Calculated properties

r²SCAN molecular dynamics predicts that the recoil ejection of Si from the surface of initially bare β-Si3N4(10-10), then modified (2 N replaced by 3 O: 0.8 per nm²) (kick along the outward normal to the Si atom, which has 3 Si-N and 1 Si-O bonds to the surface and lies 2.20 Å below the highest atom, 1.32 nm² cell at 0 K, one trajectory after a recoil of 22.26 eV) has a greatest force pulling the Si back of 6.86 eV/Å, a rise of the Si at the greatest force of 1.79 Å, an angle of its flight from the normal (as the Si comes clear) of 40 degrees, a kinetic energy of its lateral motion (as the Si comes clear) of 0.69 eV, a kinetic energy of the slab (as the Si comes clear) of 2.48 eV and a largest displacement in the slab (as the Si comes clear) of 0.61 Å.